Compound	Case	Functional	Energy of substitution [eV]
melilite-type strontium zinc silicate	Sb_Zn, 1 in 4	PET-OMat-S (machine-learned potential)	3.3